Q: What does r2SCAN+rVV10 give for GeH$_{4}$ on rutile SnO$_{2}$(110) with a fluorinated surface of 4.7 terminal and 4.7 bridging F per nm² (0.78 intact molecules per nm²) (remark: at best metastable, as a reacted form is lower in r2SCAN+rVV10)?
A: The shortest nonbonded distance from Ge of the adsorbed species to F of the substrate surface is 3.11 Å and the maximum adsorption-induced Ge–H bond length change is 0.008 Å.

Q: What does r²SCAN give for B on Si's site near the interface of SiO2 on Si(001) (model 3) (distance from interface 1 into the Si: 7.7 Å) (remark: one site in one model; shallow levels aren't counted)?
A: The equilibrium charge state for any Fermi level position in the Si gap is -1 e.

Task: estimate the LAK on r2SCAN geometries result for an O atom (bonded to 1 In and 2 Ga; 3.63 Å from the defect) at interstitial H (charge -1; as a hydroxyl; nearest metals Zn at 2.6 Å, In at 2.7 Å, Ga at 3.4 Å, Ga at 3.5 Å and Zn at 3.6 Å) in InGaZnO$_{4}$ (amorphous, low density, 5.24 g/cm³) (remark: such values missed their lab check; a learned potential made the glass; metals trap two of the electrons, and in HSE06 such forms are almost never as stable as charge +1; includes a lasting rearrangement of the glass).
Answer: C_Q(¹⁷O) 4.37 MHz

Task: estimate the r²SCAN result for a Zn atom (bonded to 4 O at 1.86 to 2.02 Å) in amorphous In-Ga-Zn-O (In:Ga:Zn = 2:1:2) (pristine, quenched model 7) (remark: such values missed their lab check; a learned potential made the glass).
Answer: ⁶⁷Zn quadrupolar coupling constant C_Q 29.7 MHz and electric field gradient asymmetry parameter 0.18

Q: What does HSE06 ΔSCF on r2SCAN geometries give for a substitutional Co impurity in cubic diamond (C) (charge +1, atom: C with 4 C at 1.51 to 1.55 Å, 2.6 Å from the defect) (remark: such values missed their lab check; one k-point can split like atoms by about 0.3 eV)?
A: The ΔE$_{B}$(C 1s) relative to the perfect crystal is 0.85 eV.

Q: What does LAK on r2SCAN geometries give for an O atom (bonded to 2 In and 2 Zn; 3.92 Å from the defect) at an O vacancy holding one H (charge -1; as H on metal; the missing O was bonded to 3 In and 1 Zn; nearest metals In at 1.6 Å, In at 2.0 Å, Zn at 2.3 Å, In at 2.7 Å and In at 3.6 Å) in amorphous In-Zn oxide (In:Zn = 1:3) (remark: such values missed their lab check; a learned potential made the glass; it may ionize in a larger cell; metals trap two of the electrons, and in HSE06 such forms are almost never as stable as charge +1)?
A: The C_Q(¹⁷O) is -1.49 MHz.

Task: estimate the HSE06 result for the complex formed by a Si-for-Al substitution and a Ti-for-Al substitution in 2H-AlN (spin-3/2 center with charge -1 and roughly C1 symmetry).
Answer: net unpaired spin on all aluminum atoms combined 0.58 electrons, net unpaired spin on all nitrogen atoms combined 0.53 electrons, net unpaired spin on all silicon atoms combined 0.03 electrons and net unpaired spin on all titanium atoms combined 1.87 electrons

Task: estimate the PBEsol result for a (100) superlattice of anatase TiO2 and ZrO2 (2 and 2 cation planes in turn, stress-free, space group P2/c, the ideal anatase cell's axes, single domain at 0 K and fixed strain) (remark: the same calculation in r2SCAN+rVV10 missed its lab check).
Answer: mean out-of-plane relative permittivity over a field sweep of ±1 MV cm⁻¹ 27.8, field-induced out-of-plane polarization at 1 MV/cm 2.37 μC/cm2 and capacitive energy density with an electric field of 1 MV/cm across the layers 1.19 J/cm³

Task: estimate the HSE06 result for the complex formed by an Y-for-Zr substitution and H in an interstitial position in monoclinic ZrO$_{2}$ (space group P2$_{1}$/c, No. 14) (charge +1, spin 1/2, about C1 symmetry, nucleus: Zr with 7 O at 2.08 to 2.19 Å, 2.08 Å from the atom with the most spin) (remark: a lower, rearranged state exists).
Answer: quadrupole interaction constant eQV_zz/h for zirconium-91 -32.7 MHz, asymmetry parameter η 0.56, integrated spin magnetization in the atom's Voronoi volume -0.022 electrons, integrated s spin density inside the atomic PAW sphere -0.003 electrons, net p-electron spin within the atom's projector augmented-wave sphere -0.001 electrons and N$_{d}$↑ − N$_{d}$↓ in the atom's PAW sphere -0.016 electrons

Task: estimate the G0W0@ωB97X-D3(BJ)//ωB97X-D3(BJ) result for gaseous IrI4 (name: iridium tetraiodide) (remark: not checked against measurements).
Answer: negative of the energy of occupied level 19 relative to vacuum, counted from the highest, degenerate levels grouped 21.1 eV, negative of the energy of occupied level 20 relative to vacuum, counted from the highest, degenerate levels grouped 21.3 eV and negative of the energy of occupied level 21 relative to vacuum, counted from the highest, degenerate levels grouped 21.8 eV

Q: What does RPBE//rev-vdW-DF2 give for the reaction cyclo[CH(O)CHCHCHCHCH]* → CHCHCHCHCHCHO* on Rh(100)?
A: The reaction barrier measured from the adsorbed reactant is 0.84 eV.

Task: estimate the r²SCAN result for an O atom (bonded to 4 Zn; 2.53 Å from the defect) at an O vacancy with one H 4.2 Å away (charge -1; as H on metal; the missing O was bonded to 4 Zn; the metals nearest to the vacant site are Zn at 1.5 Å, Zn at 1.7 Å, In at 2.1 Å, Zn at 2.7 Å and Zn at 3.3 Å) in amorphous In-Ga-Zn-O (In:Ga:Zn = 1:1:4) (remark: not checked against measurements; a learned potential made the glass; it may ionize in a larger cell; metals trap two of the electrons, and in HSE06 such forms are almost never as stable as charge +1; without the cell's charged background, about 0.2 eV higher per unit of positive charge; with the core hole its sign may differ).
Answer: O 1s XPS binding energy shift (initial-state approximation) referenced to the mean of all O sites in the defect-free film -0.24 eV and defect-induced initial-state shift in the O 1s binding energy of the same atom -0.21 eV

Q: What does PBEsol give for an SnS-type monolayer of SnSiSeTe (Si and Te above, Sn and Se below) (relaxed from a polar start) (remark: not checked against measurements; another form is lower than the polar one)?
A: The VBM relative to the vacuum level above is -4.161 eV and the E$_{CBM}$ w.r.t. the vacuum above the top surface is -3.850 eV.

Q: What does PBEsol at r2SCAN's lattice give for Be on Ga's site in CuAu-I ordered InGaAs2 (space group P-4m2) (In and Ga in alternate (001) planes (the real alloy is mostly random), charge -1, D2d symmetry, local vibrational mode: the 2nd highest of 2)?
A: The harmonic wavenumber for a supercell of 64 lattice sites with single-k-point sampling is 432 1/cm.

Q: What does rev-vdW-DF2//r2SCAN+rVV10 give for the reaction N-H* + Si(OMe)4 → N-Si(OMe)3* + MeOH (first ligand exchange) on β-Si$_{3}$N$_{4}$(0001) surface with 6.0 NH$_{2}$/nm² and 6.0 NH/nm² (1.50 nm² supercell) (remark: not checked against measurements)?
A: The initial-state adsorption energy ΔE$_{ads}$ (negative if energetically favourable) is -0.62 eV, the ΔE$_{rxn}$ (separated reactants → separated products) is -0.04 eV, the reaction energy ΔE at the best site sampled, with reactants and products at infinite separation is -0.10 eV, the energy of reaction with all products still adsorbed, relative to the isolated reactants is -0.23 eV and the ΔE$_{des}$ (gaseous product) is 0.19 eV.

Q: What does CCSD(T)//ωB97X-D3(BJ) give for the GeCl$_{2}$(OSiH$_{3}$) + Cl channel of gas-phase GeCl$_{3}$(OSiH$_{3}$) dissociation (remark: not checked against measurements)?
A: The D_0 is 3.95 eV.